DFT results

Q: What does rev-vdW-DF2 give for solid Ga(dmae)2Cl (molecular crystal, space group Pna21, 4 formula units per primitive cell, an ordered model of a disordered crystal)?
A: The minimum intermolecular Ga–C distance is 4.32 angstrom.

Q: What does HSE06 ΔSCF on r2SCAN geometries give for N on O's site next to Si on Hf's site in HfZrO4 in Pc (polar orthorhombic phase, Hf and Zr in alternate (001) planes, charge -1, on the O site with 2 Hf at 2.12 to 2.24 Å and 2 Zr at 2.15 to 2.26 Å, atom: N with 1 Si at 1.67 Å, 2 Zr at 2.21 to 2.27 Å and 1 Hf at 2.23 Å, part of the defect) (remark: such values missed their lab check)?
A: The ΔE_B(N 1s) relative to N_O (q = -1) is 0.80 eV.

Q: What does r2SCAN+rVV10 give for the reaction PH3(g) → PH2* + H* (dissociative adsorption) at the two atoms of one dimer (bare Si and bare Si) on bare Si(001)-2×1 surface with one C atom buried just below the reaction site (lateral cell area of 2.36 nm²)?
A: The P-Si bond length of the newly formed bond in the product is 2.27 angstrom and the H-Si bond length of the newly formed bond in the product is 1.49 angstrom.

Task: estimate the r2SCAN result for H trapped at a vacancy of Ti in TiSi2 in Fddd (H next to 2 Si and 1 Ti).
Answer: QTAIM atomic charge q(H) -0.56 e and volume of the H atom's Bader basin 5.4 Å^3

Task: estimate the ωB97M-V/C-PCM//B3LYP-D4 result for the HF-induced splitting of the Si–N bond in a water-solvated silicon nitride cluster (Si(NH2)3-NHSiH3) (3 additional explicit water molecules, 1 M etchant, associative mechanism) (remark: this method missed its lab check).
Answer: free energy of the pre-reaction complex with respect to the isolated reactants at 25 °C 12.0 kJ mol⁻¹, free energy of the Si–F bond-forming transition state TS1 relative to the isolated reactants at 25 °C 20.5 kJ mol⁻¹, ΔG of the first intermediate (adduct) vs. separated reactants at 25 °C -41.2 kJ mol⁻¹, ΔG(IM2) relative to isolated reactants (adduct, T = 25 °C) 16.3 kJ mol⁻¹, free energy of the H-transfer transition state TS3 relative to the isolated reactants at 25 °C 23.1 kJ mol⁻¹ and ΔG(separated reactants → adduct IM3) at 25 °C -0.3 kJ mol⁻¹

Task: estimate the PBEsol (partly with r2SCAN force constants) + T-matrix and Boltzmann transport result for a Sr atom occupying a Ga lattice site (Sr_Ga) in wurtzite GaN (defect charge -1, conc. 1E20 cm-3, w/o free-carrier scattering, directional avg.) (remark: the same calculation in r2SCAN missed its lab check on dopants that give free carriers; the defect's scattering is probably a little low; from a small supercell, whose images affect the defect strongly).
Answer: relative reduction in κ_ph (300 K) 57 % and 1/κ_defective − 1/κ_pristine at room temperature 6.0 m K/kW

Q: What does DD-PBE0 on HSE06 geometries give for an O atom occupying a N lattice site (O_N) in BN in F-43m (charge 0, spin 1/2, about Td symmetry, nucleus: N with 4 B at 1.56 Å, 2.92 Å from the atom with the most spin, mean of 24 alike) (remark: this charge is never the stable one; may not be the lowest state of this charge; not fully relaxed; the cell is far too small for this state)?
A: The ¹⁴N Fermi contact hyperfine constant is 1.63 MHz, the dipolar hyperfine coupling T of ¹⁴N (A∥ = A_iso + 2T) is -0.04 MHz, the ¹⁴N nuclear quadrupole coupling constant is 0.05 MHz and the integrated spin magnetization in the atom's Voronoi volume is 0.002 electrons.

Task: estimate the RPBE//rev-vdW-DF2 result for the reaction 4 CoAl(s) + CoH(PF3)4(g) → 4 AlF3(s) + Co2P(s) + 3 CoP(s) + 1/2 H2(g) (remark: this method missed its lab check, putting depositions too far uphill).
Answer: reaction energy without zero-point or thermal corrections -15.54 eV, Gibbs free energy of reaction at 200 °C and 1 bar partial pressure of each gas -14.29 eV, Gibbs free energy of reaction at 300 °C and 1 bar partial pressure of each gas -14.03 eV and Gibbs free energy of reaction at 400 °C and 1 bar partial pressure of each gas -13.77 eV

Q: What does r2SCAN+rVV10 give for N_Se in free-standing monolayer 1T-PtSe2 (remark: such values missed their lab check)?
A: The transition level ε(1+/0) measured from the VBM is -0.30 eV, the transition level ε(1+/0) measured down from the CBM is 1.87 eV, the ε(+1/0) − E_vac is -6.25 eV, the transition level ε(0/1−) measured from the VBM is 1.59 eV, the transition level ε(0/1−) measured down from the CBM is -0.02 eV and the ε(0/-1) − E_vac is -4.36 eV.

Task: estimate the r2SCAN + SOC + Boltzmann transport with a constant mean free path result for YCu4Al8 in I4/mmm (r2SCAN-relaxed structure) (remark: not checked against measurements).
Answer: Δρ_⊥/ρ_0 (orbital, averaged over three axes, Bλ = 100 T·nm) 3.4 %, Δρ_⊥/ρ_0 (orbital, averaged over three axes, Bλ = 1000 T·nm) 83 %, three-axis-averaged longitudinal orbital magnetoresistance at Bλ = 100 T·nm 1.6 % and three-axis-averaged longitudinal orbital magnetoresistance at Bλ = 1000 T·nm 23 %

Q: What does HISS give for interstitial H in amorphous In-Zn-O with an In/Zn atomic ratio of 5/1 (realization no. 2 of the 174-atom cell, electron chemical potential at the CBM, atomic reference ½H2) (remark: a learned potential made the glass; not checked against measurements)?
A: The defect formation energy at the lowest-energy site, q = +1 is -1.36 eV, the ΔE_f(q = -1) at the lowest-energy site, with q = -1 limited to the hydride is 0.79 eV and the E_form at the most stable site (OH beside 2 trapped e⁻, q = -1) is 0.24 eV.

Task: estimate the r2SCAN+rVV10 result for one He atom in phosphosilicate glass with one P to eight Si (modelled as Si32P4O74) (at one cell's lowest site, centred 3.04 Å from the nearest atom of the undisturbed glass, closest contact He to O 3.08 Å) (remark: not checked against measurements; the glass is a bond-switching model).
Answer: gas insertion energy E_ins (w.r.t. the free gas, negative for binding) -0.05 eV and zero-point energy correction to the solution energy 0.01 eV

Q: What does ωB97M-V//PBE0-D3(BJ) give for the gas-phase reaction (CH3)3CNH2 → CH3C(CH2)CH3 + NH3 (remark: this method missed its lab check on main-group barriers)?
A: The single-step activation enthalpy at 298 K is 286.3 kJ mol⁻¹.

Task: estimate the ωB97M-V//ωB97X-D3(BJ) result for the gas-phase ion-pair formation e⁻ + Ni(EtCp)H → Ni(EtCp)⁺ + H⁻ + e⁻ (remark: not checked against measurements; a ground state's spin is unsure).
Answer: thermochemical threshold at 0 K 8.73 eV

Q: What does r2SCAN give for a Ga atom (bonded to 5 O; to 4 O without the defect; 3.50 Å from the defect) at interstitial H (charge -1; as a hydroxyl; nearest metals In at 2.7 Å, In at 2.8 Å, In at 2.9 Å, In at 3.0 Å and Zn at 3.1 Å) in amorphous oxide with a metal composition of In:Ga:Zn = 3:1:1 (remark: not checked against measurements; a learned potential made the glass; metals trap two of the electrons, and in HSE06 such forms are almost never as stable as charge +1; includes a lasting rearrangement of the glass; without the cell's charged background, about 0.2 eV higher per unit of positive charge; with the core hole its sign may differ)?
A: The initial-state ΔBE(Ga 1s) vs. the Ga mean in the defect-free film is 0.50 eV and the change in the atom's initial-state Ga 1s binding energy on introducing the defect is 0.11 eV.

Task: estimate the ωB97M(2)//PBE0-D3(BJ) result for the gas-phase reaction TiI3 → TiI2 + I.
Answer: bond dissociation energy at 298 K (as an enthalpy) 285.0 kJ mol⁻¹

Task: estimate the HSE06 ΔSCF on r2SCAN geometries result for a metal with a share of the trapped electrons at an O vacancy (charge 0) in gallium zinc oxide (amorphous, 1 Ga per 2 Zn) (remark: not checked against measurements; a learned potential made the glass; some sites include a lasting rearrangement of the glass).
Answer: mean Ga 2p core-level binding-energy shift over 9 Ga sites (relative to the Ga mean in the defect-free film) -0.23 eV, minimum Ga 2p core-level shift (CLS) across 9 Ga sites, referenced to the mean Ga binding energy in the defect-free film -0.51 eV, E_b(Ga 2p, highest of 9 Ga sites) − E_b(Ga 2p, defect-free film mean) 0.05 eV and Ga 2p XPS BE shift variability between sites where the probed atom is Ga (1 SD, n = 9) 0.19 eV

Task: estimate the PBE0-D3(BJ) on r2SCAN+rVV10 geometries result for the reaction Si-O + HF → Si-F + H-O of one molecule with one Si-O bond in amorphous-phase MgSiO3 (for one 1.65 Å Si–O bond chosen for a low-energy transition state, attacked Si bonded to 4 O, leaving O bonded to 1 Si and 2 Mg at 93° and 113° to that bond) (remark: the same calculation in r2SCAN+rVV10 missed its lab check on reaction energies; a learned potential made the glass; other bonds change too; the search is unsure in glasses with a metal; the molecule splits at another bond first).
Answer: reaction energy relative to the gas-phase molecule and the pristine glass (negative = exothermic) -0.74 eV

Task: estimate the rev-vdW-DF2 result for the reaction Mo(NH)F4* → Mo(HF)NF3* on Mo/N-terminated β-Mo2N(001) (remark: this method puts whole depositions too far uphill).
Answer: reaction energy with each species adsorbed separately 1.11 eV

Q: What does r2SCAN-D4//PBE0-D3(BJ) give for the gas-phase reaction Sc(NHMe)3 → ScH(NHMe)2 + HN=CH2 (remark: not checked against measurements; the saddle lies below the separated products)?
A: The single-step enthalpy barrier at 298 K is 128.7 kJ mol⁻¹.

Task: estimate the rev-vdW-DF2 result for SiI3OC(CH3)(CHC(CH3)(O)) adsorbate on the Si-terminated (111) surface of CoSi2 (remark: a lower, chelated state may have been missed).
Answer: ΔE_ZPE upon adsorption -0.01 eV, adsorbate net charge from Bader charge analysis -1.37 e, ΔΦ upon adsorption (1 adsorbate per 1.49 nm²) -0.41 eV and wavenumber of the stiffest harmonic adsorbate mode 3026 cm-1

Task: estimate the CCSD(T)//PBE0-D3(BJ) result for the gas-phase reaction InCl2(OtBu) → InCl2 + OtBu (remark: not checked against measurements).
Answer: bond dissociation energy at 298 K (as an enthalpy) 305.6 kJ mol⁻¹

Q: What does r2SCAN give for an added Cu atom in a-LaAlO3 (net charge +1, mean of per-cell minimum-energy sites) (remark: this method missed its lab check; a learned potential made the glass)?
A: The minimum interatomic distance to Cu is 1.83 angstrom.

Q: What does harmonic transition-state theory on r2SCAN+rVV10//rev-vdW-DF2 give for the H-elimination step cyclo[CCHCHCHCHCH]* → cyclo[CCCHCHCHCH]* + H* on an Rh(211) slab (remark: the same calculation in rev-vdW-DF2 missed its lab check on barriers; the slab's lower magnetic state isn't used)?
A: The log10 k_f(200 °C) in s⁻¹ is 5.8, the log10 k_f(300 °C) in s⁻¹ is 7.1, the log10 k_f(400 °C) in s⁻¹ is 8.0 and the log10(k_rev/s⁻¹) at 300 °C, per site at unit coverages is 7.9.

Task: estimate the r2SCAN with a full core hole result for an O atom (of a hydroxyl; neighbours Ga at 2.04 Å (which has 5 O), In at 2.09 Å (6 O); H at 0.982 Å; 0.98 Å from the defect) at interstitial H (charge +1; as a hydroxyl; nearest metals In at 2.7 Å, Ga at 2.7 Å, In at 2.7 Å, Ga at 2.8 Å and In at 2.9 Å) in indium gallium oxide (amorphous, 1 In per 1 Ga) (smeared by 1 eV, energy axis anchored to the peak position measured for ZnO) (remark: such values missed their lab check; a learned potential made the glass; includes a lasting rearrangement of the glass).
Answer: E_onset (O K-edge, σ = 0.25 Mb) 533.00 eV, O K-edge XAS centroid (528–548 eV) 539.70 eV, E_peak (O K-edge XAS, peak 1 of 3) 533.9 eV, absorption peak position E_peak at the O K edge (peak 2 of 3) 536.9 eV and position of the 3rd of 3 oxygen K-edge X-ray absorption peaks 538.9 eV

Q: What does r2SCAN-D4//ωB97X-D3(BJ) give for the gas-phase dissociative electron attachment e⁻ + HfF2(NMe2)2 → HfF2(NMe2)⁻ + NMe2 (remark: not checked against measurements)?
A: The thermochemical threshold at 0 K is 3.22 eV.

Task: estimate the LAK on r2SCAN geometries result for Sb-doped ZnO (P63mc, 1.39% of Zn sites substituted, 5.9×10²⁰ cm⁻³) (without spin-orbit coupling, r2SCAN cell size and shape kept as before doping, periodically spaced neutral dopants, local point group 3m) (remark: not checked against measurements; another form is close in energy, and other methods may prefer it).
Answer: E_F − E_C (rigid-band approximation, undoped host at the same electron concentration) 0.835 eV and density of states at the Fermi energy for a rigid-band model of the pristine host with equal electron density 1.4e+21 per eV per cm³

Q: What does r2SCAN give for an O atom (bonded to 2 In and 1 Ga; 3.45 Å from the defect) at interstitial H (charge -1; as a hydroxyl; nearest metals Zn at 2.5 Å, In at 2.7 Å, In at 2.7 Å, In at 2.9 Å and Ga at 3.1 Å) in amorphous oxide with a metal composition of In:Ga:Zn = 4:2:3 (remark: not checked against measurements; a learned potential made the glass; it may ionize in a larger cell; metals trap two of the electrons, and in HSE06 such forms are almost never as stable as charge +1; without the cell's charged background, about 0.2 eV higher per unit of positive charge; with the core hole its sign may differ)?
A: The initial-state ΔBE(O 1s) vs. the O mean in the defect-free film is -0.30 eV and the change in the atom's initial-state O 1s binding energy on introducing the defect is -0.01 eV.

Q: What does r2SCAN+rVV10 give for the etch step (*Si)2(*SiBr)SiBr + HF(g) → (*Si)2(*SiBr)SiF + HBr(g) (HF replacing Br) on Si(100)-(2×1), with one Br on each dimer atom (1.18 nm² cell) (remark: its k-points omit Γ, so the gap may be too wide)?
A: The lowest unoccupied eigenvalue of the reacted slab, referenced to the vacuum level, with no gas-phase products present is -4.55 eV.

Q: What does RPBE + harmonic transition-state theory on rescaled r2SCAN geometries and vibrations give for H_i migration in Ta2C in P-3m1 (∥ [001], direction of lowest diffusivity, no quantum tunneling) (remark: not checked against measurements)?
A: The common logarithm of the diffusion constant in m² s⁻¹ at 100 °C is -42.4, the common logarithm of the diffusion constant in m² s⁻¹ at 400 °C is -25.8, the common logarithm of the diffusion constant in m² s⁻¹ at 800 °C is -18.2, the diffusion activation energy Q (from the slope of the Arrhenius plot at 400 °C) is 2.75 eV and the log10 of the diffusion pre-exponential factor D_0 (m²/s) at 400 °C is -5.2.

Task: estimate the r2SCAN + T-matrix and Boltzmann transport result for Zn on B's site in cubic BAs in F-43m (charge -1, no free-carrier scattering, 1e20 defects/cm³) (remark: this method missed its lab check on dopants that give free carriers).
Answer: mean inverse phonon lifetime at 1.5 THz from defect-induced force-constant changes alone 0.14 ns⁻¹, mean inverse phonon lifetime at 2 THz from defect-induced force-constant changes alone 0.47 ns⁻¹, mean inverse phonon lifetime at 3 THz from defect-induced force-constant changes alone 3.6 ns⁻¹, mean inverse phonon lifetime at 4 THz from defect-induced force-constant changes alone 45 ns⁻¹, mean inverse phonon lifetime at 6 THz from defect-induced force-constant changes alone 54 ns⁻¹ and mean inverse phonon lifetime at 8 THz from defect-induced force-constant changes alone 26 ns⁻¹

Task: estimate the PBEsol result for Ag substituting for Ru at the Σ5 (310)[001] symmetric tilt grain boundary in CsCl-type RuAl (one solute atom per 0.84 nm²) (remark: not checked against measurements).
Answer: ΔW_sep per solute atom (Rice-Wang), solute at the most stable site of either fracture surface, negative for embrittlement -1.03 eV